1T-hafnium ditelluride / r²SCAN+D3(BJ) / volume 30.7 Å³ per atom
HfGe2Si3N8 in R-3m, neutral nitrogen interstitial (N(i)), 28-atom supercell, referenced to the pure elements / GGA-PBEsol (remark: doubtful: two programs disagree under PBEsol) / formation energy 2.87 eV
rhombohedral barium bismuthate, (11-20) face, 6.2 Å thin film / HSE / calculated smallest direct gap 2.309 eV
Ag2AlInSe4 in C2 / GGA-PBEsol / energy of mixing from AgInSe2 and AgAlSe2 in the I-42d structure 1.562 meV/atom
CaPtAuAl2 in P4/nmm, (100) face, 4.3 Å thin film / r²SCAN / mean distance to the nearest neighbour 2.558 Å / distance between the film's outermost nuclei 3.061 Å / shortest distance between two atoms 2.425 Å
Ba2GeTe5 in Cm, neutral barium vacancy (V(Ba)), 32 atoms/cell / GGA-PBEsol / mean outward shift of the defect site's first shell of neighbours 0.036 Å / largest shift of a host atom 0.266 Å
Sr2PdIn2Sn4 in I4/mmm, (101) face, 5.7 Å thin film / r²SCAN+D3(BJ)-ATM / surface energy 0.61 J/m²
Ru2CoNi2Al3 in R3m, (11-20) face, 10.2 Å thin film / BLYP / density of states within about 0.2 eV of the Fermi level 0.900 states/eV per atom / spin polarisation near the Fermi level -37.64 % / largest spin moment on one atom 1.800 μB
Ta3GaN in Cmcm / r²SCAN / formation energy -0.72 eV per atom
BaSrUNiO6 in F-43m / r²SCAN / transverse speed of sound in a polycrystal 2.790 km/s / elastic Debye temperature 384.9 K
Ir3ZnGa2 in P4/mmm / PET-MAD-S 1.6 (machine-learned potential) (remark: without LO-TO splitting) / highest zone-center phonon 258 cm⁻¹
WMoO6 in Pm / LAK (remark: doubtful: it includes the strain energy of another functional's geometry) / formation energy -2.25 eV per atom
TiIrAl3 in Pm-3m, neutral hydrogen interstitial defect (H(i)), 30-atom supercell, referenced to the pure elements / r²SCAN / formation energy 0.88 eV
Fe2Co3Pd3 in P3m1, (11-20) face, 4.0 Å thin film / HISS / density of states within about 0.2 eV of the Fermi level 0.166 states/eV per atom / spin polarisation near the Fermi level 30.49 % / largest spin moment on one atom 3.401 μB
Ag2SnSeTe2 in Cmc2_1 / HSE / volume 31.9 Å³ per atom
Hf2TiIrO8 in Cmm2, (100) face, 10.0 Å thin film / HSE / density of states within about 0.2 eV of the Fermi level 0.082 states/eV per atom / spin polarisation near the Fermi level -100 % / largest spin moment on one atom 0.943 μB
La5Sn3O in P6_3/mcm / r²SCAN / density of states within about 0.4 eV of the Fermi level 0.535 states/eV per atom
Mg2CdS2Se in Cmc21, (100) surface, 18.5 Å film / optB86b-vdW / calculated band gap 2.45 eV
GdPdSb in P63mc, (10-10) surface, 7.9 Å film / GGA-PBEsol / surface energy 1.36 J/m²
LaFeGe3 in I4mm, (100) surface, 4.3 Å film / GGA-PBEsol / mean distance to the nearest neighbour 2.554 Å / distance between the film's outermost nuclei 2.415 Å / shortest distance between two atoms 2.382 Å
Sr2Au3AgAl4 in C222 / DFT-LDA / density of states within about 0.4 eV of the Fermi level 0.481 states/eV per atom
K3TeH in Pm-3m, Bi substituting for Te, 1 in 8 / GGA-PBEsol (remark: doubtful: differences from other cells or methods may come from unequal k-meshes, smearings or other settings) / largest spin moment on one atom 0.589 μB
YCuSi in P-6m2, (11-20) face, 16.3 Å thin film / HSE (remark: doubtful: it includes the strain energy of another functional's geometry) / surface energy 1.60 J/m²
TaVFe in Imma / GGA-PBEsol / elastic Debye temperature 381.0 K
Sb6STe8 in Cm / PET-OMAD-S+D3(BJ) (machine-learned potential) (remark: without LO-TO splitting) / highest zone-center phonon 212 cm⁻¹
CsZn4As3 in P4/mmm, rubidium replacing cesium (Rb(Cs)), 1 in every 4 substituted / PET-MAD-S 1.6+D3(BJ) (machine-learned potential) / substitution energy 0.13 eV
Pb2CdSe3 in P-3m1, (10-10) face, 3.6 Å thin film / HSE / calculated band gap 1.21 eV
tetragonal tungsten trioxide in P4/nmm, bismuth replacing tungsten (Bi(W)), 25% Bi-doped / HSE / calculated widest gap near the Fermi level 2.307 eV / calculated gap between filled and empty levels 0.000 eV; vs measured: undoped WO3 (phase not stated): band gap 2.8 eV (indirect, approximate)
Hf3TaSe4Te4 in Cm, nanosheet, 2-layer slab / rev-vdW-DF2 / work function 4.93 eV
HfZr2S6 in P-31m / rev-vdW-DF2 / volume 22.2 Å³ per atom
Sr2PdSn3 in Fmmm / HSE / density of states within about 0.4 eV of the Fermi level 0.375 states/eV per atom / shear modulus (Hill average) 23.16 GPa / Young's modulus (Hill average) 59.07 GPa / Poisson's ratio (Hill average) 0.276
Fe2Te in P-3m1, ruthenium replacing iron (Ru(Fe)) (10-fold site), 1 in every 16 substituted / r²SCAN+D3(BJ) / density of states within about 0.4 eV of the Fermi level 0.585 states/eV per atom / spin polarisation near the Fermi level -23.09 % / net spin moment of the cell 43.39 μB / largest spin moment on one atom 2.956 μB